{"compound": "Mo5RuAgAl", "space_group": "Pmm2", "method": "PET-OMat-S (machine-learned potential)", "bulk modulus B_0 [GPa]": 209}
{"compound": "MgIn2", "space_group": "P-62m", "method": "DFT (r2SCAN)", "formation energy from the elements [eV per atom]": 0.0}
{"compound": "BaSbAsO6", "space_group": "P312", "method": "DD-r²SCANH", "calculated minimum direct energy gap [eV]": 6.788}
{"compound": "ScAgCuZn", "space_group": "F-43m", "method": "DFT-PBEsol", "electronic DOS in a window of about ±0.2 eV centered on the Fermi energy [states/eV per atom]": 0.597, "average Fermi velocity [10⁵ m/s]": 5.175, "G_H [GPa]": 24.09, "polycrystalline Young's modulus (Hill) [GPa]": 67.26, "C11 [GPa]": 122.9, "C12 [GPa]": 99.94}
{"compound": "Sr2MgAlIn2", "space_group": "Cm", "method": "DFT-PBEsol", "bulk modulus B_0 [GPa]": 39}
{"compound": "Sr2Ag2PAs", "space_group": "P-6m2", "system": "at 1 GPa", "method": "r²SCAN+D4", "atomic volume [Å³ per atom]": 23}
{"compound": "Li2GeF6", "space_group": "P-31m", "method": "RS-DDH", "calculated electronic band gap [eV]": 11.8}
{"compound": "NaSrScF6", "space_group": "P312", "method": "hybrid DFT (HSE06)", "min. optical phonon freq. at Γ (imag. as negative) [cm-1]": 82.45}